Compound  Space group  Method  Cr 3d contribution to N(EF) in states per eV per Cr atom  Te 5s contribution to N(EF) in states per eV per Te atom  Te 5p contribution to N(EF) in states per eV per Te atom  Se 4p contribution to N(EF) in states per eV per Se atom
Cr₂TeSe₂  Immm  r2SCAN  0.36  0.008  0.43  0.12